## BaBi2O4 [C2/m]
G0W0 with the Bethe-Salpeter equation (from r2SCAN) results
theoretical optical band gap (G0W0-BSE): 3.85 eV
lowest direct excitonic transition energy from G₀W₀ and the Bethe–Salpeter equation: 3.87 eV
theoretical exciton binding energy E_b accounted for in the optical band gap: 0.33 eV